DFT results

## rhombohedral ordered Mg0.2Hg0.4Zn0.4Te (R3m)
PET-OMat-S (machine-learned potential) results
enthalpy of formation: -0.41 eV/atom

## tetragonal CaCuCN (P4/nmm)
r²SCAN results
enthalpy of formation: -0.38 eV/atom

## cubic TaIrSi (F-43m)
PET-OMAD-S (machine-learned potential) results
enthalpy of formation: -0.68 eV/atom

## tetragonal Ni2Cu2Sn (I4mm)
LDA results
enthalpy of formation: 0.05 eV/atom

## orthorhombic MgCuAl (Imma)
r2SCAN+D3(BJ)-ATM results
enthalpy of formation: -0.21 eV/atom

## rhombohedral Ti3Mo3Sb2 (R32)
rVV10 results
enthalpy of formation: -0.22 eV/atom

## tetragonal Au2NiSn (P4/mmm)
MS-B86bl results
enthalpy of formation: -0.03 eV/atom

## Hf2InN2 (P2/m)
SCAN+rVV10 results
enthalpy of formation: -1.29 eV/atom

## orthorhombic In2SSe2 (Imm2)
r²SCAN results
enthalpy of formation: -0.69 eV/atom

## orthorhombic Nb11Ru (Immm)
SevenNet-0 (machine-learned potential) results
enthalpy of formation: -0.06 eV/atom

## PtRh3 (Pmm2)
r2SCAN+SOC results
enthalpy of formation: 0.05 eV/atom

## tetragonal ordered ZnS0.5Se0.25Te0.25 (P4mm)
r²SCAN results
enthalpy of formation: -0.53 eV/atom

## hexagonal Pd3Zn (P-6m2)
rSCAN results
enthalpy of formation: -0.27 eV/atom

## orthorhombic ordered Rb0.5K0.5AuSe0.5S0.5 (Amm2)
SCAN+rVV10 results
enthalpy of formation: -0.88 eV/atom

## monoclinic NaN3 (C2/m)
GGA-PBEsol results
enthalpy of formation: -0.18 eV/atom
measured: NaN3 (R-3m): formation enthalpy = 0.0562 eV/atom (298.15 K)

## hexagonal Ca3Al4Cd2 (P-62m)
PBEsol+SOC results
remark: doubtful: it includes the strain energy of another functional's geometry
enthalpy of formation: -0.27 eV/atom

## hexagonal Fe6BSi2 (P-62m)
r2SCAN-L results
remark: doubtful: it includes the strain energy of another functional's geometry
enthalpy of formation: -0.28 eV/atom

## Hf2Ti2N3 (I4/mmm)
r2SCAN+rVV10 results
remark: doubtful: it includes the strain energy of another functional's geometry
enthalpy of formation: -1.79 eV/atom

## triclinic CsGaCl3 (P-1)
LDA results
remark: doubtful: it includes the strain energy of another functional's geometry
enthalpy of formation: -1.66 eV/atom

## tetragonal PtCu2In (I-4m2)
r2SCAN+SOC results
enthalpy of formation: -0.23 eV/atom

## cubic ScPtCo4 (F-43m)
r²SCAN results
enthalpy of formation: -0.34 eV/atom

## monoclinic K2YCoO4 (Pm)
r²SCAN results
enthalpy of formation: -2.02 eV/atom

## Lu2InBiO6 (R3)
rev-vdW-DF2 results
remark: doubtful: it includes the strain energy of another functional's geometry
enthalpy of formation: -2.60 eV/atom

## rhombohedral LiMg3Zn6Al2 (R3m)
GGA-PBEsol results
enthalpy of formation: -0.11 eV/atom